CuTi4Zr in P4/mmm; SevenNet-l3i5 (machine-learned potential) (remark: doubtful: it relaxed to a cell whose proportions differ from the given one's by over 8%); bulk modulus: 109 GPa
AlMnNb in P63/mmc; HSEsol; bulk modulus: 121 GPa
CdHg6Se7 in R3m; GGA-PBEsol; bulk modulus: 52 GPa
ScSr2 in I4/mmm; DFT-LDA; bulk modulus: 25 GPa
sodium hexafluoroplatinate(IV) in Fm-3m; PET-MAD-S 1.6 (machine-learned potential); bulk modulus: 31 GPa
CaF2-type platinum dialuminide; PET-OMAD-S (machine-learned potential); bulk modulus: 133 GPa
Br4Cl2NaTeTl in C2; GGA-PBEsol; bulk modulus: 13 GPa
Ni2AlSi in Fm-3m; HSE06 hybrid DFT; bulk modulus: 199 GPa
Ti2Ni2Si in Immm; GGA-PBEsol; bulk modulus: 182 GPa
MoPdV2 in P4/nmm; GGA-PBEsol; bulk modulus: 218 GPa
Au2F8Mg in C2/m; SevenNet-l3i5+D3(BJ) (machine-learned potential) (remark: doubtful: the cell is unstable against strain in DFT); bulk modulus: 32 GPa
ScAs3Te6 in R3m; rVV10; bulk modulus: 39 GPa
MgHfAuZn in F-43m; DFT-LDA; bulk modulus: 136 GPa
AlIn2NSb2 in P3m1; PET-OMat-S (machine-learned potential); bulk modulus: 47 GPa
GeLa2O6Ti in R-3; GGA-PBEsol; bulk modulus: 122 GPa
GaIn2NSb2 in P3m1; PET-OMat-S (machine-learned potential); bulk modulus: 46 GPa